Simulation summary

## the reaction cyclo[CCCHCHCH]* → CHCHCHCC* on Ni/Si-terminated NiSi(111)
rev-vdW-DF2 results
remark: this method missed its lab check; the surface itself rearranges
Ea from the adsorbed reactant: 2.16 eV

## reaction Ir(CH3C(O)CHC(CH2)O)(acac)2* → Ir(acac)2* + CH3C(O)CHC(CH2)O* on Al/Ir-terminated IrAl(110), acac: acetylacetonate
RPBE//rev-vdW-DF2 results
remark: the barrier may be far too high, as the path may not begin at the reactant's lowest pose; only an estimate, as no saddle converged; the top lies below the separated reactants or products
Ea from the adsorbed reactant: -0.93 eV

## the reaction Mo(C6H6)(NH2)* → Mo(NH2)* + C6H6* on Mo/N-terminated β-Mo2N(001)
r²SCAN+rVV10//rev-vdW-DF2 results
remark: the same calculation in rev-vdW-DF2 missed its lab check; DFT didn't follow the whole path
Ea from the adsorbed reactant: 0.93 eV

## the reaction CCCC* → 2 C2* on Al/Ni-terminated NiAl(110)
optB88-vdW//rev-vdW-DF2 results
remark: the same calculation in rev-vdW-DF2 missed its lab check
Ea from the adsorbed reactant: 0.62 eV

## surface reaction SiF(CH3)3_ads → Si(CH3)3_ads + F_ads on single-crystal Ir(111)
optB88-vdW//rev-vdW-DF2 results
remark: the same calculation in rev-vdW-DF2 missed its lab check
Ea from the adsorbed reactant: 1.22 eV
apparent activation energy relative to the gas-phase reactant: 0.70 eV

## the reaction chain-C6* → CCCCC* + C* on Al-terminated θ-CuAl2(001), chain-C6: a chain of bare carbon atoms
optB88-vdW//rev-vdW-DF2 results
remark: the same calculation in rev-vdW-DF2 missed its lab check; the surface itself rearranges
Ea from the adsorbed reactant: 1.35 eV

## surface reaction CH3C(C)CHC(C)CH2_ads → CH3C(C)CH_ads + CH2CC_ads over Ru(10-15)
rev-vdW-DF2 results
remark: this method missed its lab check
Ea from the adsorbed reactant: 1.20 eV

## elementary step CH2CH* → CH2C* + H* at the Al/Co-terminated (110) surface of CoAl
rev-vdW-DF2 results
remark: this method missed its lab check
Ea from the adsorbed reactant: 0.37 eV

## surface reaction CH3OH_ads → CH3O_ads + H_ads on single-crystal Ni(111)
optB88-vdW//rev-vdW-DF2 results
remark: the same calculation in rev-vdW-DF2 missed its lab check
Ea from the adsorbed reactant: 0.95 eV
apparent activation energy relative to the gas-phase reactant: 0.32 eV

## TiI3* → TiI2* + I* on the Si/Ti-terminated C54-TiSi2(131) surface (lattice parameters a < b < c)
rev-vdW-DF2 results
remark: this method missed its lab check
Ea from the adsorbed reactant: 0.16 eV

## the reaction Ir(cod)* → Ir(cyclo[CCH2CH2CHCHCH2CH2CH])* + H* on Si-terminated IrSi(011) (axes b < a < c), cod: 1,5-cyclooctadiene
r²SCAN+rVV10//rev-vdW-DF2 results
remark: the same calculation in rev-vdW-DF2 missed its lab check
Ea from the adsorbed reactant: 1.36 eV

## RhCl(PF3)* → RhCl* + PF3* on Al/Rh-terminated RhAl(110)
optB88-vdW//rev-vdW-DF2 results
remark: the same calculation in rev-vdW-DF2 missed its lab check
Ea from the adsorbed reactant: 0.81 eV